Crystal	Case	Functional	Remark	Share of the conduction band edge on O [%]	Spin splitting of the conduction band edge (minority minus majority) [eV]
heavily oxygen-doped 3C-SiC (F-43m, doping concentration 1.5×10²¹ cm⁻³, 3.12% Si-site substitution)	periodic array of neutral dopants, at the undoped r2SCAN lattice, site symmetry mm2, no spin-orbit coupling	HSE06 on r2SCAN geometries	not checked against measurements	1.3	-0.016